[r2SCAN+rVV10] H2S (Pbcm): centroid of the H-projected phonon DOS = 1188 cm^-1, centroid of the S-projected phonon DOS = 156 cm^-1
[r²SCAN] BaNd₂PtO₅ (P4/mbm): band center of the strongest IR absorption = 587 cm^-1, band strength A of the most intense IR absorption = 1545 km/mol, combined IR intensity of all vibrational modes = 7183 km/mol, wavenumber of the highest-lying longitudinal polar phonon = 693 cm^-1
[HSE06 + SOC] ZrGe2F8 (C2/m), electrons: maximum power factor per unit relaxation time (PF/τ) at 300 K = 15 ×10¹⁰ W/(m K² s), maximum power factor per unit relaxation time (PF/τ) at 600 K = 19 ×10¹⁰ W/(m K² s), maximum power factor per unit relaxation time (PF/τ) at 900 K = 18 ×10¹⁰ W/(m K² s)
[r²SCAN] Hf₃SiO₈ (P4̄3m): √⟨u²⟩ per Cartesian component for Hf at 298 K = 0.056 angstrom, √⟨u²⟩ per Cartesian component for Si at 298 K = 0.056 angstrom, √⟨u²⟩ per Cartesian component for O at 298 K = 0.069 angstrom
[r2SCAN + SOC] La₂ScRhO₆ (P2₁/c), holes (remark: The holes are so heavy that they may hop rather than move in bands, which the calculation assumes): thermoelectric power at 600 K and a carrier density of 1e+18 cm⁻³ = 803 uV/K, thermoelectric power at 600 K and a carrier density of 1e+19 cm⁻³ = 605 uV/K, thermoelectric power at 600 K and a carrier density of 1e+20 cm⁻³ = 408 uV/K, thermoelectric power at 600 K and a carrier density of 1e+21 cm⁻³ = 215 uV/K
[r2SCAN+rVV10] Zn₃In₂F₈ (C2/m): F_vib including zero-point energy at 50 K = 40 meV atom⁻¹, F_vib including zero-point energy at 100 K = 36 meV atom⁻¹, F_vib including zero-point energy at 200 K = 18 meV atom⁻¹, F_vib including zero-point energy at 298 K = -9 meV atom⁻¹, F_vib including zero-point energy at 600 K = -133 meV atom⁻¹, F_vib including zero-point energy at 1000 K = -356 meV atom⁻¹
[r²SCAN] DyCu₄Al₈ (I4/mmm): centroid of the Dy-projected phonon DOS = 111 cm^-1, centroid of the Cu-projected phonon DOS = 153 cm^-1, centroid of the Al-projected phonon DOS = 264 cm^-1
[r²SCAN] CaIrO₄ (P2₁): centroid of the Ca-projected phonon DOS = 206 cm^-1, centroid of the Ir-projected phonon DOS = 193 cm^-1, centroid of the O-projected phonon DOS = 437 cm^-1
[r2SCAN and r2SCAN+rVV10] SrSn₃Se₄ (Pm) (remark: signs depend on the cell's orientation): electronic part of the linear electro-optic coefficient r33 = 0.26 pm/V, electronic part of the linear electro-optic coefficient r11 = -1.99 pm/V, electronic part of the linear electro-optic coefficient r62 = -1.26 pm/V, electronic part of the linear electro-optic coefficient r53 = -1.27 pm/V, electronic part of the linear electro-optic coefficient r31 = -1.49 pm/V, electronic part of the linear electro-optic coefficient r21 = -1.13 pm/V
[HSE06] Sr₂InGaS₅ (Cmc2₁): high-frequency relative permittivity = 5.26, RI = 2.29, birefringence Δn = 0.097, electronic zero-frequency reflectivity R(0) = 0.154, electronic polarisability = 29.5 Å³ per formula unit
[r2SCAN + SOC] Sc₃IrC₄ (Immm) (remark: The undoped crystal's own electrons and holes change the coefficient by 10 μV/K or more up to 10²¹ per cm³ at 300 K, up to 10²¹ at 600 K and up to 10²¹ at 900 K, and the second set's often at heavier doping and lower temperature too. Those values hang on the overlap, and on giving electrons and holes the same relaxation time. r2SCAN can close a real gap): Sc (undoped, 300 K) = 5 uV/K, Sc (undoped, 600 K) = 9 uV/K, Sc (undoped, 900 K) = 14 uV/K
[r²SCAN] Nb₂Co₂AlSb (I4̄2d): centroid of the Nb-projected phonon DOS = 193 cm^-1, centroid of the Co-projected phonon DOS = 236 cm^-1, centroid of the Al-projected phonon DOS = 307 cm^-1, centroid of the Sb-projected phonon DOS = 169 cm^-1
[r2SCAN + SOC] KH₄F₅ (I4₁/a), holes (remark: The holes are so heavy that they may hop rather than move in bands, which the calculation assumes): thermoelectric power at 900 K and a carrier density of 1e+18 cm⁻³ = 972 uV/K, thermoelectric power at 900 K and a carrier density of 1e+19 cm⁻³ = 774 uV/K, thermoelectric power at 900 K and a carrier density of 1e+20 cm⁻³ = 576 uV/K, thermoelectric power at 900 K and a carrier density of 1e+21 cm⁻³ = 378 uV/K
[r²SCAN] PrAu₃Al₇ (R3̄c): resistivity temperature coefficient α at 300 K = 0.38 % per K, electrical resistivity at 77 K = 2.3 micro-ohm cm, 8 nm wire resistivity at 300 K along the best of three axes = 34 micro-ohm cm, current-weighted electron mean free path at 300 K = 17 nm, Drude momentum relaxation time at 300 K = 22 fs, electronic part of the thermal conductivity at 300 K derived from the electrical resistivity via the W–F law = 44 W/(m K)
[r2SCAN + SOC] ScIn₃S₆ (R3), holes: thermoelectric power at 900 K and a carrier density of 1e+18 cm⁻³ = 800 uV/K, thermoelectric power at 900 K and a carrier density of 1e+19 cm⁻³ = 601 uV/K, thermoelectric power at 900 K and a carrier density of 1e+20 cm⁻³ = 404 uV/K, thermoelectric power at 900 K and a carrier density of 1e+21 cm⁻³ = 211 uV/K
[r²SCAN] ScNbPt2Sn2 (Pmn21): elastic stiffness C11 = 237 GPa, elastic stiffness C12 = 88.4 GPa, elastic stiffness C13 = 108 GPa, elastic stiffness C22 = 234 GPa, elastic stiffness C23 = 106 GPa, elastic stiffness C33 = 218 GPa
[r²SCAN] K₂SrCdSb₂ (Pmc2₁) (remark: signs depend on the cell's orientation): nonlinear optical coefficient d33 = 76.4 pm/V, nonlinear optical coefficient d32 = -30.1 pm/V, nonlinear optical coefficient d31 = 12.8 pm/V
[r²SCAN] Nd3TaO7 (C2221), at 300 K: 50% quantile of the κL-weighted phonon frequency distribution for a 100 nm grain size = 66 cm^-1, 90% quantile of the κL-weighted phonon frequency distribution for a 100 nm grain size = 206 cm^-1
[r²SCAN] pyrite-type GeN₂, for T = 600 K: size of cubic forces relative to harmonic forces in per cent for classical thermal motion = 13, 100 × τ_4ph⁻¹/τ_total⁻¹ for heat-carrying modes = 4, coherence contribution to lattice thermal conductivity in percent = 1
[r2SCAN+rVV10] Ag₃CuI₄ (I4̄2m) (remark: without LO-TO splitting): highest-frequency Γ mode without LO–TO splitting = 141 cm^-1
[r²SCAN] BaCu₂O₄ (I4₁/a): F_vib including zero-point energy at 50 K = 63 meV atom⁻¹, F_vib including zero-point energy at 100 K = 61 meV atom⁻¹, F_vib including zero-point energy at 200 K = 50 meV atom⁻¹, F_vib including zero-point energy at 298 K = 32 meV atom⁻¹, F_vib including zero-point energy at 600 K = -61 meV atom⁻¹, F_vib including zero-point energy at 1000 K = -240 meV atom⁻¹
[r2SCAN+rVV10] ZnIn₄P₄S (R3m): pressure derivative of the highest mode frequency = 5.7 cm-1/GPa, Grüneisen parameter of the highest-frequency mode = 1.11, lowest mode Grüneisen constant from 50 cm-1 upwards = -1.6, elastic bulk modulus = 70 GPa
[r2SCAN + SOC] TiPdGe (Pnma), holes (remark: The undoped crystal's own electrons and holes change the coefficient by 10 μV/K or more up to 10²⁰ per cm³ at 300 K, up to 10²¹ at 600 K and up to 10²¹ at 900 K, and the second set's often at heavier doping and lower temperature too. Those values hang on the overlap, and on giving electrons and holes the same relaxation time. HSE06 gives these bands no gap): thermoelectric power at 600 K and a carrier density of 1e+18 cm⁻³ = 18 uV/K, thermoelectric power at 600 K and a carrier density of 1e+19 cm⁻³ = 19 uV/K, thermoelectric power at 600 K and a carrier density of 1e+20 cm⁻³ = 32 uV/K, thermoelectric power at 600 K and a carrier density of 1e+21 cm⁻³ = 85 uV/K
[r²SCAN] Cu₃VSe₂S₂ (Cmm2), for T = 600 K: lattice thermal conductivity κL = 3.7 W/(m K), lattice contribution to thermal conductivity in the isotopically pure limit = 3.7 W/(m K), κph with boundary scattering for 100 nm grains = 2.3 W/(m K), lattice heat diffusivity = 1.9 mm²/s, CV/V = 1.96 MJ/(m³ K), anharmonic linewidth/frequency (heat-capacity-weighted, %) = 3.8